We ran r2SCAN+rVV10 on CsCuPdS5 (P21/m) and found that its electron effective mass is 2.07 m0.

When monoclinic gallium sesquioxide is calculated with HSE06 with spin-orbit coupling where it matters, over all directions, the electron effective mass is 0.28 m0. In the lab, it shows an electron mass of 0.28 m_e (β, single crystal, approximate).

We ran r2SCAN, without spin-orbit coupling, over all directions on In₂(CN₂)₃ (R3̄c) and found that its electron effective mass is 0.82 m0.

When geikielite (magnesium titanium trioxide) is calculated with HSE06 with spin-orbit coupling where it matters, over all directions, the electron effective mass is 4.27 m0.

We ran r2SCAN+rVV10 on Ca3MoO6 (R-3) and found that its electron effective mass is 2.40 m0.

We ran r2SCAN+U+rVV10, without spin-orbit coupling, over all directions on NaLiNi₂I₂O₁₂ (P2) and found that its electron effective mass is 4.20 m0.

When MgIn₂GeN₄ (I4̄2m) is calculated with r2SCAN meta-GGA, the electron effective mass is 0.15 m0.

We ran HSE06 with spin-orbit coupling where it matters, over all directions on Hf₃GeO₈ (I4̄2m) and found that its electron effective mass is 1.40 m0.

We ran HSE06 with spin-orbit coupling where it matters, over all directions on double perovskite Ba2YBiO6 (Fm-3m) and found that its electron effective mass is 0.48 m0.

We ran r2SCAN+rVV10 on Bi2SiO5 (Cmc21) and found that its electron effective mass is 0.58 m0.

We ran HSE06 with spin-orbit coupling where it matters, over all directions on Pr3SbO7 (Cmcm) (remark: without spin-orbit coupling) and found that its electron effective mass is 0.53 m0.

We ran HSE06 with spin-orbit coupling where it matters, over all directions on Sr₃Al₃Ge₂SbO₁₄ (P321) and found that its electron effective mass is 0.44 m0.

We ran r2SCAN+rVV10 on Sr₄Zr₃TiO₁₂ (P1̄) and found that its electron effective mass is 0.87 m0.

We ran HSE06 with spin-orbit coupling where it matters, over all directions on AgSbTeO₆ (P3̄1c) and found that its electron effective mass is 0.35 m0.

We ran r2SCAN, without spin-orbit coupling, over all directions on Zn35MnO36 (P3m1) and found that its electron effective mass is 0.20 m0.

We ran r2SCAN, without spin-orbit coupling, over all directions on Mg₇SiN₆ (Ibam) and found that its electron effective mass is 0.29 m0.